gas-phase DEA reaction AsOI₂ + e⁻ → AsI₂⁻ + O | PBE0-D3(BJ)//ωB97X-D3(BJ) (remark: not checked against measurements; a ground state's spin is unsure) | thermochemical threshold at 0 K: 1.40 eV
gas-phase dissociative ionization e⁻ + AlH(OtBu) → AlH⁺ + OtBu + 2 e⁻ | B2GP-PLYP-D3(BJ)//ωB97X-D3(BJ) (remark: not checked against measurements) | thermochemical threshold at 0 K: 11.72 eV
gas-phase DEA reaction PH₂F + e⁻ → PHF⁻ + H | PBE0-D3(BJ)//ωB97X-D3(BJ) (remark: not checked against measurements) | thermochemical threshold at 0 K: 2.24 eV
the gas-phase dissociative ionization e⁻ + Sb(OEt) → Sb + OEt⁺ (rearranged) + 2 e⁻ | ωB97M-V//ωB97X-D3(BJ) (remark: not checked against measurements) | thermochemical threshold at 0 K: 8.73 eV
production of CF₃⁻ plus TaCl₄ by dissociative attachment of a free electron to vapor-phase Ta(CF₃)Cl₄ | r²SCAN-D4//ωB97X-D3(BJ) (remark: not checked against measurements) | thermochemical threshold at 0 K: 0.60 eV
the gas-phase dissociative ionization e⁻ + MoEtCl → MoCl⁺ + C2H5 + 2 e⁻ | r²SCAN-D4//ωB97X-D3(BJ) (remark: not checked against measurements) | thermochemical threshold at 0 K: 10.68 eV
gas-phase negative ion formation via e⁻ + TaClBr → TaBr + Cl⁻ | CCSD(T)//ωB97X-D3(BJ) (remark: not checked against measurements; includes a large, rough spin-orbit shift; a ground state's spin is unsure) | thermochemical threshold at 0 K: 1.53 eV
gas-phase negative ion formation via e⁻ + CFClI₂ → CFI₂ + Cl⁻ | CCSD(T)//ωB97X-D3(BJ) (remark: not checked against measurements) | thermochemical threshold at 0 K: -0.44 eV
gas-phase dissociative electron attachment e⁻ + GaH(OMe) → Ga(OMe) + H⁻ | ωB97M-V//ωB97X-D3(BJ) (remark: not checked against measurements) | thermochemical threshold at 0 K: 0.22 eV
formation of a rearranged SeO₂F⁺ ion via e⁻ + SeO₂F₂ → SeO₂F⁺ + F + 2e⁻ in the gas phase | CCSD(T)//ωB97X-D3(BJ) (remark: not checked against measurements) | thermochemical threshold at 0 K: 14.27 eV
gas-phase dissociative electron attachment e⁻ + GaMe2(NC4H8) → GaMe2 + NC4H8⁻, ligand: pyrrolidino | r²SCAN-D4//ωB97X-D3(BJ) (remark: not checked against measurements) | thermochemical threshold at 0 K: 2.66 eV
gas-phase electron-impact dissociative ionization Ag(N₂) + e⁻ → Ag⁺ + N₂ + 2e⁻ | B2GP-PLYP-D3(BJ)//ωB97X-D3(BJ) (remark: not checked against measurements) | thermochemical threshold at 0 K: 7.57 eV
neutral loss of OAc on electron ionization of gaseous SiCl₃(OAc) (products: SiCl₃⁺ + OAc + 2 e⁻) | PBE0-D3(BJ)//ωB97X-D3(BJ) (remark: not checked against measurements) | thermochemical threshold at 0 K: 12.60 eV
the gas-phase ion-pair formation e⁻ + CHF2CF2CH2F → CHF2CF2CH2⁺ (rearranged) + F⁻ + e⁻, parent molecule: 1,1,2,2,3-pentafluoropropane | B2GP-PLYP-D3(BJ)//ωB97X-D3(BJ) (remark: not checked against measurements) | thermochemical threshold at 0 K: 9.18 eV
gas-phase dissociative ionization e⁻ + Me2SO2 → CH3SO2⁺ + CH3 + 2 e⁻, parent molecule: dimethyl sulfone | PBE0-D3(BJ)//ωB97X-D3(BJ) (remark: not checked against measurements) | thermochemical threshold at 0 K: 11.78 eV
gas-phase electron-impact dissociative ionization e + NiF₂ → NiF⁺ + F + 2e | PBE0-D3(BJ)//ωB97X-D3(BJ) (remark: not checked against measurements) | thermochemical threshold at 0 K: 14.19 eV
the gas-phase dissociative electron attachment e⁻ + WF5(NCO) → WF5⁻ + NCO | r²SCAN-D4//ωB97X-D3(BJ) (remark: not checked against measurements) | thermochemical threshold at 0 K: 1.93 eV
gas-phase DEA reaction TaCl₅(PH₃) + e⁻ → TaCl₄(PH₃)⁻ + Cl | r²SCAN-D4//ωB97X-D3(BJ) (remark: not checked against measurements) | thermochemical threshold at 0 K: 1.90 eV
gas-phase dissociative ionization e⁻ + SeHMe → SeMe⁺ + H + 2 e⁻ | r²SCAN-D4//ωB97X-D3(BJ) (remark: not checked against measurements) | thermochemical threshold at 0 K: 11.93 eV
gas-phase dissociative electron attachment e⁻ + Ge(O)Me2 → GeMe2 + O⁻ | r²SCAN-D4//ωB97X-D3(BJ) (remark: not checked against measurements; a structure keeps a stray imaginary mode) | thermochemical threshold at 0 K: 3.44 eV
the gas-phase dissociative ionization e⁻ + Al(SiMe3)Cl → AlCl + SiMe3⁺ + 2 e⁻ | r²SCAN-D4//ωB97X-D3(BJ) (remark: not checked against measurements) | thermochemical threshold at 0 K: 7.53 eV
gas-phase DEA channel Fe(CO)₄(PH₃) + e⁻ → Fe(CO)₄⁻ + PH₃ | ωB97M-V//ωB97X-D3(BJ) (remark: not checked against measurements; the double hybrid and the other functionals disagree) | thermochemical threshold at 0 K: -0.79 eV
the gas-phase dissociative electron attachment e⁻ + SiH2Me2 → SiH2Me⁻ + CH3 | CCSD(T)//ωB97X-D3(BJ) (remark: not checked against measurements) | thermochemical threshold at 0 K: 2.69 eV
gas-phase dissociative ionization e⁻ + CH2OMe → HCHO + CH3⁺ + 2 e⁻, parent molecule: methoxymethyl radical | B2GP-PLYP-D3(BJ)//ωB97X-D3(BJ) (remark: not checked against measurements) | thermochemical threshold at 0 K: 10.08 eV
gas-phase dissociative ionization e⁻ + TiF4(SMe2) → TiF3(SMe2)⁺ + F + 2 e⁻ | ωB97M-V//ωB97X-D3(BJ) (remark: not checked against measurements) | thermochemical threshold at 0 K: 12.39 eV
electron-induced dipolar dissociation (DD) of an isolated AsBr molecule into As⁺ and Br⁻ | B2GP-PLYP-D3(BJ)//ωB97X-D3(BJ) (remark: not checked against measurements; an atom's spin-orbit lowering may be too small) | thermochemical threshold at 0 K: 9.04 eV
gas-phase electron-impact dissociative ionization e + AlHBr → AlBr⁺ + H + 2e | r²SCAN-D4//ωB97X-D3(BJ) (remark: not checked against measurements) | thermochemical threshold at 0 K: 10.56 eV
gas-phase DEA reaction SeO₂F + e⁻ → SeOF⁻ + O | PBE0-D3(BJ)//ωB97X-D3(BJ) (remark: not checked against measurements) | thermochemical threshold at 0 K: 0.81 eV
the gas-phase dissociative ionization e⁻ + Zr(NH2)(NMe2)2 → Zr(NMe2)2 + NH2⁺ + 2 e⁻ | PBE0-D3(BJ)//ωB97X-D3(BJ) (remark: not checked against measurements; a ground state's spin is unsure) | thermochemical threshold at 0 K: 15.47 eV
gas-phase ion-pair formation e⁻ + W(iPr)F5 → WF5⁻ + iPr⁺ + e⁻ | PBE0-D3(BJ)//ωB97X-D3(BJ) (remark: not checked against measurements) | thermochemical threshold at 0 K: 6.94 eV
gas-phase dissociative ionization e⁻ + YHEt2 → YHEt⁺ (rearranged) + C2H5 + 2 e⁻ | CCSD(T)//ωB97X-D3(BJ) (remark: not checked against measurements) | thermochemical threshold at 0 K: 8.42 eV
gas-phase negative ion formation via e⁻ + WSF₂ → WF₂ + S⁻ | B2GP-PLYP-D3(BJ)//ωB97X-D3(BJ) (remark: not checked against measurements; a ground state's spin is unsure) | thermochemical threshold at 0 K: 3.48 eV